diamond-cubic Ge in Fd-3m, Bi on Ge's site next to S on Ge's site, at the measured lattice, charge 0, spin 1/2, about Cs symmetry by PBEsol on HSE06 geometries (remark: this charge is never the stable one; sensitive to the k-mesh) => spin population summed over all Bi atoms 0.02 electrons, spin population summed over all Ge atoms 0.86 electrons, spin population summed over all S atoms 0.12 electrons